DFT results

compound & case & theory & remark & result \\
\hline
alpha-quartz silicon dioxide & Ir interstitial, total magnetic moment 0 μB for q = -1 and 1 μB for q = -2, metastable configuration at q = -2 & HISS & one vibration describes it poorly; such barriers missed their lab check, and real ones can be far lower & classical electron capture barrier at charge -1 from the configuration coordinate diagram 0.82 eV \\
atomic O adsorbed on a free monolayer of WSe2 & coverage 0.66 per nm² & HSE06-D3//r²SCAN+rVV10 & not checked against measurements & adsorbate binding energy E_b (more negative = stronger binding) -2.73 eV; adsorption energy referenced to half a gas-phase O₂ molecule -0.02 eV \\
pristine Cu(111) & reaction [C4H10N]* + Ru(EtCp)2 → EtCp* + [C4H10N]Ru(EtCp) (Ru(EtCp)2 = bis(ethylcyclopentadienyl)ruthenium) at a full inhibitor layer of butylamine (bound by BuNH2 → C4H10N* + ½ H2; 6.1 per nm²), in-plane cell area 1.48 nm², pressure of the gas 10 Pa & transition-state theory on r²SCAN+rVV10 & not checked against measurements; a surface atom is drawn up, over an unknown barrier; an inhibitor lifts off the surface, over an unknown barrier; from a constrained structure, not a true saddle; the final products' energy is unknown; with estimated vibrations & log10 of the site-normalised net rate (s⁻¹) at 150 °C, parallel reactions not considered -67.7; log10 of the site-normalised net rate (s⁻¹) at 250 °C, parallel reactions not considered -54.8; log10 of the site-normalised net rate (s⁻¹) at 350 °C, parallel reactions not considered -46.1 \\
the gas-phase dissociative ionization e⁻ + AlCl3(C2H4) → AlCl3 + C2H4⁺ + 2 e⁻ & - & PBE0-D3(BJ)//ωB97X-D3(BJ) & not checked against measurements & thermodynamic energy threshold E_thr at 0 K 10.82 eV \\
a-InGaZnO₄ obtained at a quenching rate of 3 K ps⁻¹ & In atom (with a share of the trapped electrons; neighbours O at 2.17, 2.25, 2.26, 2.26 and 2.63 Å; nearest metal Ga at 2.62 Å; 1.76 Å from the defect) at an O vacancy (charge 0; the missing O was bonded to 2 In and 1 Ga; nearest metals Ga at 1.5 Å, In at 1.8 Å, In at 2.4 Å, Zn at 3.2 Å and Zn at 3.2 Å) & r2SCAN & such values missed their lab check, which had only other elements; a learned potential made the glass & C_Q(¹¹⁵In) 220 MHz; η (EFG) 0.61 \\
nitrogen substituting for oxygen in amorphous indium gallium oxide with In:Ga = 1:2 & on a threefold-coordinated O site with Ga (1.81, 1.86 Å) and In (2.06 Å) neighbors in the pristine host & r2SCAN & a learned potential made the glass; not checked against measurements, and a related check on crystals missed; one site in one model & ε(+1/-1) − E_v 1.04 eV \\
pristine Ru(0001) & HfCl4 adsorbed on a full inhibitor layer of butanethiol (bound by BuSH → C4H9S* + ½ H2; 5.7 per nm²), less one molecule per cell,, in-plane cell area 1.57 nm², pressure of the gas 10 Pa & transition-state theory on r²SCAN+rVV10 & not checked against measurements; with estimated vibrations & log10(equilibrium coverage) of the molecularly adsorbed species at 250 °C, as a fraction of sites and with reactions neglected -9.3 \\
SiCl₃F/C49-TiSi₂(021) (Si-terminated, a < c < b) & - & detailed balance with unit sticking on rev-vdW-DF2 & this method missed its lab check on binding energies & log10 of the rate constant for desorption in s⁻¹ at 200 °C 13.1; log10 of the rate constant for desorption in s⁻¹ at 300 °C 13.5; log10 of the rate constant for desorption in s⁻¹ at 400 °C 13.8 \\